Computed values

- Ta8C3N5 (space group Pmmm), Pmmm order with 54% unlike pairs: MACE-MPA-0 (machine-learned potential) E_rel (reference: Pmmm ordering, 58% unlike pairs) 14.14 meV atom⁻¹